BLYP predicts that Ba2ZnO3 in C2/c (remark: doubtful: it includes the strain energy of another functional's geometry) has a ΔEf of -2.47 eV atom⁻¹.